{"compound": "(101) face of alpha-cristobalite SiO2 carrying 4.9 hydroxyls per square nanometre as single silanols", "system": "surface O atom (bonded to Si, and to Ru of the adsorbate; 0.2 Å below the adsorbate-free surface's top heavy atom) beside the adsorbed product of the step O-Ru(C5H5)* + H2 → O-RuH* + CpH (earlier: RuCp2 binds at O-H and loses Cp as CpH), coverage 0.61 per nm²", "method": "PBEsol ΔSCF on r2SCAN+rVV10 geometries", "remark": "its lab check passed, but had no case like this; the product may have lower forms", "E_B(O 1s) (adsorbate-free surface E_vac = 0, calibrated to one experimental line) [eV]": 536.00, "O 1s CLS relative to the substrate component [eV]": -1.94}